DFT results

Crystal; Space group; Theory; Result
TaRhCu4; F-43m; optB88-vdW; "density of states N(E) averaged over approximately EF ± 0.2 eV 0.319 states/eV per atom; shear modulus (VRH average) 84.12 GPa; VRH Young's modulus 222.2 GPa; stiffness matrix element C11 336.4 GPa; stiffness matrix element C12 141.6 GPa; stiffness matrix element C44 76.26 GPa"
Hg2Cd4S3Se3; P3m1; MACE-MPA-0+D3(BJ) (machine-learned potential); min. optical phonon freq. at Γ (imag. as negative) 15.29 1/cm